Computed values

Al7P2As3Sb2 (R3m) | DFT (PBEsol) | harmonic average of the effective mass of holes over crystal directions: 0.272 m_e | shear modulus (VRH average): 36.95 GPa | modulus of elasticity (Hill average): 93.94 GPa | c11: 123.9 GPa | c12: 42.87 GPa
Cl4 I4 Pb3 Sn1 (P1, no. 1) | r2SCAN+rVV10 | harmonic average of the effective mass of holes over crystal directions: 2.027 m_e | largest normal-mode wavenumber at the simulation cell's Brillouin-zone center: 209.9 cm-1 | energy of mixing ΔE_mix (reference states: PbClI and SnClI, both in space group C2/m): 0.930 meV atom⁻¹